{"formula": "Si(100)-(2×1), with one Cl on each dimer atom versus amorphous SiO2 with 4.1 OH per nm²", "case": "initial uptake of (tert-butyl)phosphine with no inhibitor, precursor at 10 Pa", "xc": "transition-state theory on r2SCAN+rVV10 (no better than guessing on published processes)", "remark": "this method missed its lab check on sticking probabilities; first steps on ideal surfaces, not a film's selectivity; one patch of a glass that a learned potential made; the limits are for a further step that takes 1 s or no time; the slab has a lower form; this approach missed its lab check on selectivity; uptake on Cl-terminated Si is rough; uptake on SiO2 may be too low", "decadic logarithm of the rate of uptake on Cl-terminated Si normalised to that on SiO2 (lower bound, 400 °C)": 6.6, "decadic logarithm of the rate of uptake on Cl-terminated Si normalised to that on SiO2 (lower bound, 500 °C)": 5.8, "decadic logarithm of the rate of uptake on Cl-terminated Si normalised to that on SiO2 (lower bound, 600 °C)": 5.1, "upper limit on the base-10 logarithm of the ratio of precursor uptake rates on chlorine-passivated silicon versus SiO2 at 400 °C": 8.6, "upper limit on the base-10 logarithm of the ratio of precursor uptake rates on chlorine-passivated silicon versus SiO2 at 500 °C": 7.4, "upper limit on the base-10 logarithm of the ratio of precursor uptake rates on chlorine-passivated silicon versus SiO2 at 600 °C": 6.6}